Calculated properties

Calculations on Hg2CdTe2Se [Cmc21] with r2SCAN+rVV10 yield a C11 of 63.6 GPa, a C12 of 40.0 GPa, a C13 of 31.6 GPa, a C22 of 62.8 GPa, a C23 of 32.0 GPa and a C33 of 77.2 GPa.
Calculations on tetragonal Na5Nd4Ge4O16F [I-4] with r2SCAN meta-GGA yield a C11 of 139 GPa, a C12 of 73.7 GPa, a C13 of 62.4 GPa, a C33 of 155 GPa, a C44 of 43.0 GPa and a C66 of 35.6 GPa.
With r2SCAN+U, we obtain for rhombohedral CoCr2GeO6 [R3] a C11 of 379 GPa, a C12 of 163 GPa, a C13 of 144 GPa, a C33 of 336 GPa, a C44 of 112 GPa and a C14 of -0.1 GPa.
With r2SCAN meta-GGA, we obtain for Sr2InGa3 [Cm] a C46 of 2.5 GPa.
With r2SCAN meta-GGA, we obtain for tetragonal Ta5Sn2Si [I4/mcm] a C11 of 343 GPa, a C12 of 135 GPa, a C13 of 104 GPa, a C33 of 355 GPa, a C44 of 76.0 GPa and a C66 of 111 GPa.
With r2SCAN meta-GGA, we obtain for triclinic RbY(SeO3)Cl2 [P-1] a C11 of 95.3 GPa, a C12 of 23.4 GPa, a C13 of 10.3 GPa, a C22 of 99.0 GPa, a C23 of 7.4 GPa and a C33 of 29.5 GPa.
Calculations on monoclinic ZnIn5Ga4 [C2/m] with r2SCAN meta-GGA (remark: elastically unstable) yield a C46 of 0.9 GPa.
With r2SCAN+rVV10, we obtain for monoclinic Rb3ScSb2Te6 [C2/m] a C11 of 60.2 GPa, a C12 of 15.4 GPa, a C13 of 20.9 GPa, a C22 of 60.1 GPa, a C23 of 20.7 GPa and a C33 of 52.0 GPa.